With rev-vdW-DF2, we obtain for the reaction AlH3(N(CH3)3)* → AlH3* + N(CH3)3* on Al-terminated RuAl(100) precovered with 22.3 Ru per nm² (1.07 nm² cell) (remark: this method missed its lab check on clean surfaces' barriers; a bond is so stretched that an adsorbate may be little more than its pieces; the program warned about an electronic state; a pose with a barely broken bond is lower; an adsorbed state may be short-lived; it may split as it lands; the layer has a lower arrangement that the search missed; the layer is metastable) a forward activation barrier from the adsorbed reactant of 1.71 eV.
Calculations on the reaction Rh(acac)(cod)* → Rh(cod)* + acac* on Rh(211) precovered with 1.1 acac per nm² (1.78 nm² cell, acac: acetylacetonate, cod: 1,5-cyclooctadiene) with rev-vdW-DF2 (remark: this method missed its lab check on clean surfaces' barriers; the barrier may be far too high, as the path may not begin at the reactant's lowest pose) yield a forward activation barrier from the adsorbed reactant of 1.58 eV and a transition-state energy relative to the gas-phase reactant of -1.90 eV.
Calculations on the reaction SiH3N(CH3)2* → N(CH3)2* + SiH3* on Si-terminated TaSi2(10-12) precovered with 6.5 I per nm² (1.53 nm² cell) with rev-vdW-DF2 (remark: this method missed its lab check on clean surfaces' barriers; the surface itself rearranges; an adsorbed state may be short-lived; it may split as it lands; the layer rearranges into a higher form than its reference, and a lower one may exist; the search may have missed a lower arrangement of the layer) yield a forward activation barrier from the adsorbed reactant of 2.86 eV.
Calculations on the reaction Al(N(CH3)2)(Cp)* → Al(Cp)* + N(CH3)2* on Al-terminated D023-ZrAl3(110) with r2SCAN+rVV10//rev-vdW-DF2 (remark: the same calculation in rev-vdW-DF2 missed its lab check) yield a forward activation barrier from the adsorbed reactant of 0.82 eV.
Calculations on the reaction C2H6* → C2H5* + H* on Ir(100) with RPBE//rev-vdW-DF2 (remark: the reactant is unbound in this method, so this means little) yield a forward activation barrier from the adsorbed reactant of 0.53 eV.
With optB88-vdW//rev-vdW-DF2, we obtain for the surface reaction SiH4* → SiH3* + H* on silicon-terminated NbSi2(10-12) precovered with 3.9 N(CH3)2/nm² (1.53 nm² cell) (remark: the same calculation in rev-vdW-DF2 missed its lab check on clean surfaces' barriers; the layer rearranges into a higher form than its reference, and a lower one may exist; it may split as it lands) a forward activation barrier from the adsorbed reactant of 0.00 eV.
Calculations on MoOCl3* → MoCl3* + O* on Mo(110) precovered with 3.6 C2H5/nm² (1.12 nm² cell) with rev-vdW-DF2 (remark: this method missed its lab check on clean surfaces' barriers; it may split as it lands; the layer rearranges into a higher form than its reference, and a lower one may exist; only an estimate, as no saddle converged) yield a forward activation barrier from the adsorbed reactant of 0.28 eV.
Calculations on the decomposition of surface-bound Ru(CH2CHCHCH2)(CO)3 to surface-bound Ru(CH2CHCHCH)(CO)3 and H on Ru(0001) already carrying 10.1 H adatoms per nm² (1.59 nm² cell) with rev-vdW-DF2 (remark: this method missed its lab check on clean surfaces' barriers; a ligand is bound by another atom than usual; the search may have missed a lower arrangement of the layer) yield a forward activation barrier from the adsorbed reactant of 0.60 eV.
Calculations on the reaction Co(iPr-dad)2* → Co(iPr-dad)* + iPr-dad* on Co/Si-terminated CoSi(100) precovered with 5.1 Cl per nm² (1.56 nm² cell, iPr-dad: 1,4-diisopropyl-1,4-diazabutadiene) with optB88-vdW//rev-vdW-DF2 (remark: the same calculation in rev-vdW-DF2 missed its lab check on clean surfaces' barriers; the barrier may be far too high, as the path may not begin at the reactant's lowest pose; the surface itself rearranges; the layer rearranges into a higher form than its reference, and a lower one may exist; a lower path may have been missed; DFT didn't follow the whole path) yield a forward activation barrier from the adsorbed reactant of 2.31 eV and a transition-state energy relative to the gas-phase reactant of 0.04 eV.
With RPBE//rev-vdW-DF2, we obtain for the elementary step AlH(CH3)2* → Al(CH3)2* + H* on the Al/Ni-terminated NiAl(110) surface precovered by 1.2 iPr-amd nm⁻² (1.64 nm² cell, iPr-amd: N,N'-diisopropylacetamidinate) a forward activation barrier from the adsorbed reactant of 0.09 eV, a reverse activation energy relative to the separately adsorbed products of 0.21 eV and a transition-state energy relative to the gas-phase reactant of -0.53 eV.
With rev-vdW-DF2, we obtain for the reaction CH3CHCHC* → CH2CHCHC* + H* on Al-terminated Ni2Al3(10-11) (remark: this method missed its lab check) a forward activation barrier from the adsorbed reactant of 1.04 eV.
With rev-vdW-DF2, we obtain for the reaction Ni(CH2CHCH2)(Cp)* → Ni(CH2CHCH)(Cp)* + H* on Si-terminated NiSi2(111) precovered with 15.6 Ni per nm² (1.15 nm² cell) (remark: this method missed its lab check on clean surfaces' barriers) a forward activation barrier from the adsorbed reactant of 1.08 eV and a transition-state energy relative to the gas-phase reactant of -1.39 eV.
With RPBE//rev-vdW-DF2, we obtain for the reaction Hf(N(CH3)2)2(NH2)(Cp)* → Hf(N(CH3)2)(NH2)(Cp)* + N(CH3)2* on Hf/N-terminated HfN(100) a forward activation barrier from the adsorbed reactant of 0.51 eV.
Calculations on the reaction NiCp(NO)* → Ni(Cp)* + NO* on Ni/Si-terminated NiSi(111) precovered with 5.2 CH3 per nm² (1.16 nm² cell) with RPBE//rev-vdW-DF2 (remark: the layer rearranges into a higher form than its reference, and a lower one may exist; an adsorbed state may be short-lived; the reactant is unbound in this method, so this means little) yield a forward activation barrier from the adsorbed reactant of 0.27 eV.
Calculations on the reaction cyclo[C(CH3)(SiI2)CHCHCHCH]* → cyclo[C(CH3)(SiI)CHCHCHCH]* + I* on Si-terminated ZrSi2(021) (axes c < a < b) with r2SCAN+rVV10//rev-vdW-DF2 (remark: the same calculation in rev-vdW-DF2 missed its lab check; the saddle has no imaginary mode on a rigid slab; the barrier may be too low, as DFT didn't follow the whole path) yield a forward activation barrier from the adsorbed reactant of 0.33 eV.
Calculations on loss of CO from adsorbed Co(CO)4, giving Co(CO)3* and CO*, on Si-terminated CoSi2(111) already carrying 2.7 N(CH3)2 per nm² (1.12 nm² cell) with r2SCAN+rVV10//rev-vdW-DF2 (remark: the same calculation in rev-vdW-DF2 missed its lab check on clean surfaces' barriers) yield a forward activation barrier from the adsorbed reactant of 0.37 eV and a transition-state energy relative to the gas-phase reactant of -1.75 eV.